O diffusion along the Σ13 (31-40)[0001] symmetric tilt grain boundary in hcp Ru was studied in RPBE (remark: the same calculation in r2SCAN missed its lab check), where its migration barrier of the interstitial O (along [0001]) equals 0.78 eV and its migration barrier of the interstitial O (along [5-720]) equals 1.52 eV. Within r2SCAN meta-GGA, O diffusion along the coincidence interface of Mo(110) with Ta-terminated WC-type TaN(0001) (commensurate 15:14 interface supercell, rotated 0.4°, TaN strained 1.4%/-0.7%) (remark: this method missed its lab check; an idealized interface) is found to have a migration barrier of the interstitial O (along [-111]) of 2.21 eV and a migration barrier of the interstitial O (along [1-12]) of 1.76 eV.